DFT results

formula  case  method  remark  share of the named motion in the band [%]
Q³ α-cristobalite SiO2(101) surface (4.9 SiOH nm⁻²)  band of the bend of CH bonded to two C and Hf (mixed with the C-C stretch of CH bonded to two C and Hf; the highest in wavenumber of 6 such; 4 modes per cell) at the reacting site after the step O-H* + HfCp2Cl2 → O-Hf(C5H5)2Cl* + HCl, supercell cross-section 1.6 nm²  r²SCAN+rVV10  the product may have lower forms  54